First-principles data

crystal; space group; system; functional; remark; result
single Ag adatom on 3% biaxially tensile-strained Cu(100); -; -; transition-state theory on RPBE with r2SCAN+rVV10's prefactor; not checked against measurements; "k_hop per path along the easiest direction (T = 25 °C) 1.2e+06 s⁻¹; k_hop per path along the easiest direction (T = 100 °C) 2.3e+07 s⁻¹; k_hop per path along the easiest direction (T = 250 °C) 6.4e+08 s⁻¹; k_hop per path along the easiest direction (T = 400 °C) 4e+09 s⁻¹"
wurtzite GaN; P63mc; Mn on Ga's site next to Sc on Ga's site, charge 0, spin 2, about Cs symmetry, nucleus: Ga with 4 N at 1.94 to 1.95 Å, 3.13 Å from the atom with the most spin, mean of 2 alike; PBEsol on HSE06 geometries; the isotropic part lacks core polarization; "isotropic hyperfine parameter a(⁶⁹Ga) 18.2 MHz; Ga-69 dipolar hyperfine constant A_dip (A∥ = A_iso + 2A_dip) 0.99 MHz"
titanium nitride TiN; Fm-3m; (100) cleavage with H occupying interstitial sites on the fracture plane, 2.79 H per nm² or 1 per 4 primitive cells of the plane, neutral cell, cut between atomic planes 2.12 Å apart, with Ti and N outermost on both sides; DFT-r2SCAN; not checked against measurements; "change in relaxed ideal work of fracture per H atom (energy at the new surface minus that in the bulk, negative if embrittling) -2.23 eV; relative change in relaxed W_sep vs. the pure crystal -33.7 %; Griffith work of fracture after relaxation (both fracture surfaces together) 1.96 J/m2"
V_N–2H complex near the Al2O3/GaN(0001) interface; -; 4.1 Å into the GaN from interface 1, the Ga face, (0001), of GaN against Al2O3; DFT-HSE06; "one site in one model; a metastable level; this method missed its lab check"; "thermodynamic charge transition level ε(+3/+2) referenced to the GaN valence band maximum 1.82 eV; thermodynamic charge transition level ε(+2/+1) referenced to the GaN valence band maximum 0.00 eV; thermodynamic charge transition level ε(0/-1) referenced to the GaN valence band maximum 3.04 eV"
Y2O3 in non-crystalline form; -; one H2 molecule, at one cell's bottleneck, in a ring of 4 Y and 4 O atoms, centred 1 Å from the nearest atom of the undisturbed glass, closest contact H to O 1.61 Å, at the transition state; r2SCAN+rVV10; "a learned potential made the glass; bonds of the glass change; for the intact gas, which may also react with the glass"; "atoms-in-molecules (AIM) net molecular charge -0.08 e; guest molecule bond length 0.770 Å; maximum atomic displacement of the glass 1.15 Å; strain energy E_strain of the host glass 0.62 eV"
bare Au(111) substrate; -; ordered monolayer of the sulfonic acid C10H5F17O3S (R-SO3H → RSO3* + ½ H2, R = 1H,1H,2H,2H-perfluorodecyl); optB88-vdW on rev-vdW-DF2 geometries; "not checked against measurements; without the herringbone reconstruction; a small difference, which magnifies errors"; "differential reaction energy per molecule from 2.29 to 2.75 molecules/nm² (negative = favorable) -2.4 eV; differential reaction energy per molecule from 2.75 to 3.43 molecules/nm² (negative = favorable) -1.9 eV"
Si; -; (Au_{Si}–Ga_{Si}) defect complex, net spin 1 μB at charge +1 and 2 μB at charge 0; DD-r2SCAN; "the spin is unsure; such values missed their lab check"; "ΔE_rel at q = +1, initial geometry q = 0 0.06 eV; Huang–Rhys factor for lattice relaxation after the charge-state change 0 → +1, evaluated in charge state +1 3.9; effective phonon energy ħΩ in charge state +1, along the +1/0 configuration coordinate 16 meV; ΔE_rel at q = 0, initial geometry q = +1 0.08 eV; Huang–Rhys factor for lattice relaxation after the charge-state change +1 → 0, evaluated in charge state 0 4.6; effective phonon energy ħΩ in charge state 0, along the +1/0 configuration coordinate 17 meV"
C in place of Si close to the boundary between the SiO2 film and the 4H-SiC(11-20) substrate; -; 0.6 Å into the amorphous SiO2 from interface 2, at a site bonded to 1 C + 3 O; DFT-HSE06; "one site in one model; involves a charge that breaks a bond of the interface's own; this method missed its lab check"; "ε(0/-1) − E_VBM, 4H-SiC 2.47 eV; E_C − ε(0/-1) of 4H-SiC 0.66 eV; defect level (0/-1) above E_V of a-SiO2 4.59 eV; separation between the amorphous SiO2 conduction-band edge and the 0/-1 trap level, E_C − E_t 2.88 eV"
amorphous In-Zn oxide (In:Zn = 1:3); -; "H atom (of a hydroxyl; nearest O at 0.972 and 2.00 Å; its O has Zn at 2.06 Å (which has 4 O), Zn at 2.07 Å (4 O), Zn at 2.12 Å (4 O)) at interstitial H (charge +1; as a hydroxyl; nearest metals Zn at 2.3 Å, Zn at 2.4 Å, Zn at 2.5 Å, Zn at 2.8 Å and In at 3.3 Å)"; LAK on r2SCAN geometries; "such values missed their lab check, which had only other elements; a learned potential made the glass; includes a lasting rearrangement of the glass"; "²H quadrupolar coupling constant (C_Q) 0.281 MHz; η (EFG) 0.06"
amorphous SiO2 slab bearing 4.1 OH per square nanometer of surface; -; "band of the rock of CH3 bonded to C (mixed with the C-C stretch of CH3 bonded to C; the 2nd highest in wavenumber of 3 such; one mode per cell) at the reacting site after the step O-H* + SiMe3(OEt) → O-SiMe2(OEt)* + CH4, 1.5 nm² cell"; rev-vdW-DF2; "not checked against measurements; one small patch, and a learned potential made the glass; the product may have lower forms"; IR intensity per cell with the field normal to the surface 110 km/mol
amorphous In-Ga-O with In:Ga = 2:1; -; "In atom (neighbours O at 2.08, 2.19, 2.22, 2.23, 2.25 and 2.61 Å; nearest metal Ga at 3.09 Å; 3.42 Å from the defect) at an O vacancy with one H 2.7 Å away (charge 0; as H on metal; the missing O was bonded to 2 In and 2 Ga; the metals nearest to the vacant site are In at 1.9 Å, Ga at 2.1 Å, In at 2.2 Å, Ga at 2.5 Å and Ga at 3.6 Å)"; LAK on r2SCAN geometries; "a learned potential made the glass; this form is never the stable one in HSE06"; "integrated s spin density within the atom's PAW sphere 0.002 electrons; l = 1 projected spin population in the atom's PAW augmentation sphere 0.002 electrons; d contribution to the atomic spin moment inside the PAW sphere 0.000 electrons"
product complex of the vapor-phase ligand redistribution RuHCl3 + SiH4 → RuH2Cl2 + SiH3Cl; -; singlet; ωB97X-D3(BJ); -; "Si-Cl bond distance (bond that forms during the reaction) 2.02 Å; Si–Cl Mayer BO (bond made in the reaction) 1.25"
amorphous Ga-Zn-O with Ga:Zn = 5:1; -; O atom (neighbours Ga at 1.79 Å (which has 4 O), Ga at 1.96 Å (5 O), Zn at 1.97 Å (4 O)), defect-free, quenched sample 8, 1 eV broadening, energy scale calibrated to ZnO's measured peak; LAK with a full core hole on r2SCAN geometries; "not checked against measurements; a learned potential made the glass"; "O K-edge XANES peak height (absolute cross section, peak 1 of 2) 1.11 Mb; O K-edge absorption cross section at the 2nd of 2 peaks 0.76 Mb"
gas-phase protolysis Ru(Me-amd)2(CO)2 + HCl → Ru(Me-amd)Cl(CO)2 + HMe-amd; -; HMe-amd: N,N'-dimethylacetamidine, Me-amd: N,N'-dimethylacetamidinate; r2SCAN-D4//ωB97X-D3(BJ) (ωB97X-V for some structures); the same calculation in ωB97M-V missed its lab check on transition metals' reaction enthalpies; enthalpy change of the reaction at 298 K 24.9 kJ/mol
amorphous indium gallium zinc oxide with an atomic ratio of In:Ga:Zn = 1:4:1; -; "Zn atom (bonded to 4 O; 3.87 Å from the defect) at an O vacancy (charge 0; the missing O was bonded to 1 In and 2 Ga; nearest metals In at 1.2 Å, Ga at 1.6 Å, Ga at 3.2 Å, Ga at 3.3 Å and Ga at 3.4 Å)"; DFT-r2SCAN; "not checked against measurements; a learned potential made the glass; includes a lasting rearrangement of the glass; with the core hole its sign may differ"; "ΔE_B(Zn 1s, initial state) with respect to the pristine-film Zn average 0.09 eV; initial-state Zn 1s core-level binding energy shift relative to the same atom in the defect-free structure -0.07 eV"
rutile SnO2; P4_2/mnm; Os_{Sn}, net spin 2 μB at charge +2 and 3 μB at charge +1, in a metastable form at charge +2; HISS; -; "ΔQ in the one-dimensional configuration coordinate diagram (+2/+1) 1.74 amu^½ Å; peak atomic displacement for the +2/+1 charge-state pair 0.10 Å"
amorphous In-Ga-O with In:Ga = 1:5; -; "O atom (bonded to 3 Ga; 2.88 Å from the defect) at an O vacancy with two H 4.0 and 5.8 Å away (charge +2; as one H on metal and a hydroxyl; the missing O was bonded to 3 Ga; the metals nearest to the vacant site are Ga at 2.1 Å, Ga at 2.2 Å, Ga at 2.6 Å, Ga at 2.8 Å and Ga at 3.0 Å)"; DFT-r2SCAN; "not checked against measurements; a learned potential made the glass; includes a lasting rearrangement of the glass; without the cell's charged background, about 0.2 eV higher per unit of positive charge; with the core hole its sign may differ"; "ΔE_B(O 1s, initial state) with respect to the pristine-film O average 0.03 eV; initial-state O 1s core-level binding energy shift relative to the same atom in the defect-free structure -0.53 eV"
SiO2 on Si(111) (model 2); -; "O atom (bonded to 2 Si at 1.61 to 1.66 Å with an angle of 140°; 3.8 Å from the defect's centre; at the interface) at a Si dangling bond (backed by three Si, a centre of the Pb family) (charge 0; spin moment 1 μB; 1.6 Å into the Si from the interface) in a stack"; PBEsol ΔSCF on HSE06 geometries; "atoms' shifts narrowly missed their lab check; one small model of the interface"; "initial-state contribution to the O 1s core-level shift relative to the same atom without the defect 0.00 eV; final-state term of ΔE_B(O 1s) relative to the same atom in the defect-free model -0.01 eV"
reaction of Ta(CH3O)5 with SiH4 to form Ta(CH3O)4(SiH3) and CH3OH in the gas phase; -; -; PBE0-D3(BJ)//ωB97X-D3(BJ); "not checked against measurements; the saddle lies below the separated products"; enthalpy of the singlet transition state relative to the separated reactants at 298 K 111.5 kJ/mol
amorphous HfO2 bearing 6.7 OH groups per square nanometer; -; "surface Hf atom (bonded to 6 O, and to Cl of the adsorbate; 1.4 Å below the adsorbate-free surface's top heavy atom) beside intact adsorbed SiMe2Cl2, coverage 0.84 per nm²"; r2SCAN on r2SCAN+rVV10 geometries; "one small patch, and a learned potential made the glass; at best metastable, as a reacted form is lower; a bond of the surface opens"; "initial-state Bader charge of Hf (no core hole) 2.66 e; final-state partial charge on Hf from Bader analysis, including the charge of the core hole 2.80 e"
NH3 on acac-precovered Ir(211) (1.6 acac/nm²); -; 1.82 nm² cell, acac: acetylacetonate; r2SCAN+rVV10//rev-vdW-DF2; "the same calculation in rev-vdW-DF2 missed its lab check on clean surfaces; the layer rearranges into a lower form than its reference; the search may have missed a lower arrangement of the layer"; ΔE_ads (negative for stable adsorption) -1.62 eV
amorphous indium gallium zinc oxide with an atomic ratio of In:Ga:Zn = 1:1:4; -; "Ga atom (with a share of the trapped electrons; neighbours O at 1.86, 1.88 and 2.05 Å; nearest metal Zn at 2.41 Å; 2.38 Å from the defect) at an O vacancy holding one H (charge -1; as H on metal; the missing O was bonded to 2 Ga and 2 Zn; nearest metals Zn at 1.3 Å, Ga at 1.9 Å, Ga at 2.4 Å, Zn at 2.5 Å and Zn at 2.9 Å)"; LAK on r2SCAN geometries; "such values missed their lab check; a learned potential made the glass; metals trap two of the electrons, and in HSE06 such forms are almost never as stable as charge +1"; "⁷¹Ga C_Q -30.9 MHz; η (EFG) 0.69"
amorphous Si3N4 surface bearing 4.3 F nm⁻² and 4.3 NH nm⁻²; -; O atom (bonded to N of the surface) of reacted O3 (split into O (on N) and O2 (on Si)), coverage 0.86 per nm²; HSE06 ΔSCF on r2SCAN+rVV10 geometries; "its lab check passed, but had no case like this; one small patch, and a learned potential made the glass; the surface is metastable, as it has a lower form; other products may be lower; less sure, as electrons probably drifted into a level that the hole pulls down"; BE(O 1s) relative to E_vac of the surface prior to adsorption (single-line experimental calibration) 537.80 eV
interstitial H near the interface of amorphous HfO2 on amorphous In2O3; -; 3.4 Å into the amorphous HfO2 from interface 1, bonded to 1 O at charge +1, bonded to 2 Hf at charge -1; DFT-HSE06; "one site in one model; its depth differs with its charge"; "net spin magnetic moment in charge state -1 0.00 Bohr magnetons; shortest bond distance from the H atom, to a neighbouring Hf, charge state -1 1.930 Å; intrinsic atomic orbital (IAO) partial charge of H in charge state -1 -0.31 e"
α-AlF3(01-12) carrying one AlF3 adspecies; -; "ligand transfer F* + AlCl(CH3)2 → Cl* + AlF(CH3)2, which hands Cl to the added Al atom (originally bonded to 5 F; already with 1 Cl in place of as many F), 1.92 nm² cell"; rev-vdW-DF2//r2SCAN+rVV10; "r2SCAN+rVV10 missed its lab check on barriers; a higher saddle may lie on the way; a lower path may exist; the saddle covers only part of the step"; "intrinsic activation energy (relative to the adsorbed reactant) 2.49 eV; apparent activation barrier relative to the separated reactants 0.58 eV; E_a,rev (from the adsorbed products) 2.74 eV; overall barrier height with desorption, max(E_j − E_i) for state j after state i 2.49 eV"
borophosphosilicate glass with three B and two P to 14 Si (modelled as Si28B6P4O75); -; reaction P-O + CH3OH → P-OCH3 + H-O of one molecule with one P-O bond, at one 1.57 Å bond picked as typical, with the attacked P bonded to 4 O, and the leaving O to 1 P and 1 Si at an angle of 123° to the bond, in the product; r2SCAN+rVV10; the glass is a bond-switching model; "r(P_attacked–O_leaving) 3.14 Å; internuclear distance r between the attacked phosphorus and the oxygen of the attacking molecule 1.56 Å; O–H distance (O from the molecule, H the transferred atom) 2.73 Å; distance between the leaving-group oxygen and the transferring hydrogen 0.97 Å"
gaseous NiMe2(tmeda); -; name: dimethyl(tetramethylethylenediamine)nickel; PBE0-D3(BJ)//ωB97X-D3(BJ); not checked against measurements; "IE_v 5.62 eV; AIE 5.56 eV; EA_ad (anion is a loosely bound fragment complex) 0.13 eV; VDE (anion optimizes to a loose complex of fragments) 1.71 eV"
tantalum nitride Ta2N; P-31m; P_{i}, P takes a site of N and pushes that atom out, under 1 bar each of PH3 and H2, if no compound forms; r2SCAN+rVV10 on rescaled r2SCAN geometries; "not checked against measurements; the lowest interstitial has a host atom off its site, which may take a high barrier to reach; in the undisturbed crystal it would dissolve less, bind to vacancies more strongly and perhaps move faster"; "common logarithm of the equilibrium P-to-host atom ratio in solid solution at 100 °C -28.2; common logarithm of the equilibrium P-to-host atom ratio in solid solution at 400 °C -15.4; common logarithm of the equilibrium P-to-host atom ratio in solid solution at 800 °C -9.4"
otherwise Cl-covered Si(001)-2×1; -; reaction I* + H* → HI(g) (recombinative desorption) at the two atoms of one dimer (Ge-I and Ge-H), 2.36 nm² cell; r2SCAN+rVV10; -; "saddle-point distance R(I···H) of the bond formed in the reaction 1.67 Å; TS bond length of the scissile Ge-H bond 2.60 Å; TS bond length of the scissile Ge-I bond 2.82 Å"
adsorbate-free Co(0001); -; Al atom (bonded to 3 Cl, and to Co of the surface) of intact adsorbed AlCl3, coverage 1.19 per nm²; RPBE ΔSCF on r2SCAN+rVV10 geometries; "not checked against measurements; at best metastable, as a reacted form is lower"; shift in Al 2p3/2 core ionisation energy (binding energy plus adsorbate-free surface work function) relative to aluminum attached to 3 Cl in AlCl3 gas -3.81 eV
(100) germanium with a 2×1 dimer reconstruction and every dimer atom singly H-terminated; -; etch step (*Ge)2(*GeH)Ge(NH2) + HF(g) → (*Ge)2GeF(NH2) + *GeH2 (HF breaking the Ge-Ge dimer bond), 1.28 nm² cell; transition-state theory on r2SCAN+rVV10; "this method missed its lab check on barriers; a higher saddle may lie on the way"; "log10 reaction rate (s⁻¹ per free site, from gas, 1 Torr, 250 °C) -4.3; log10 reaction rate (s⁻¹ per free site, from gas, 1 Torr, 600 °C) -1.2; log10 of the rate constant in s⁻¹ for passage from the adsorbed state through the TS at 25 °C -12.4; log10 of the rate constant in s⁻¹ for passage from the adsorbed state through the TS at 250 °C -1.3; log10 of the rate constant in s⁻¹ for passage from the adsorbed state through the TS at 600 °C 4.7"
the aqueous oxidation of the Si-Si bond of SiH(OSiH3)(SiH3)-SiH3 (a cluster model of silicon's native oxide) by peracetic acid with HF; -; 3 further explicit waters, etchant at 1 mol/L, its parts already together, multistep oxidation; r2SCAN-D4/SMD//B3LYP-D4; this method missed its lab check; "Gibbs free energy barrier at 25 °C (largest rise from the reactants or any preceding minimum) 72.1 kJ/mol; log10 of the Eyring rate constant per bond (s⁻¹) at 25 °C and 1 M preassociated etchant 0.2"